Formula & Symmetry & System & Theory & ΔE_f [eV atom⁻¹] & lab value \\
\hline
CaThMo2O6 & #31 & - & DFT-r2SCAN & -2.76 & - \\
Cs2KYCl6 & #225 & - & r²SCAN0 & -2.52 & - \\
Mg & #223 & - & DFT-r2SCAN & 0.05 & - \\
Ti4Se5 & #2 & - & DFT-r2SCAN & -1.24 & - \\
Li4CuZnO4 & Pmm2 & - & DFT-r2SCAN & -1.63 & - \\
Ba2TiReO6 & #123 & - & r²SCAN+U & -2.92 & - \\
Ta2TeSe3 & #156 & - & optB86b-vdW & -0.68 & - \\
LaAlTeO6 & #149 & - & DFT-r2SCAN & -2.59 & - \\
K2NiTe2 & #71 & - & r²SCAN+rVV10 & -0.78 & - \\
Ba(NH2)2 & #107 & - & DFT-r2SCAN & -0.52 & Ba(NH2)2 (Cc): formation enthalpy -78.9 kcal/mol (298 K) \\
MgB2C2 & Pmma & - & DFT-r2SCAN & -0.18 & - \\
wurtz-stannite AgCd2GaS4 & - & - & DFT-r2SCAN & -0.72 & - \\
NaTa2Se6 & #12 & - & DFT-r2SCAN & -0.87 & - \\
TiO2 & I4/mmm & - & DFT-r2SCAN & -3.30 & TiO2 (rutile, P42/mnm): formation enthalpy -218 kcal/mol \\
NiBeB & #62 & ISPIN = 1 & DFT-r2SCAN & -0.20 & - \\
LiMnNiGe & F-43m & - & DFT-r2SCAN & -0.26 & - \\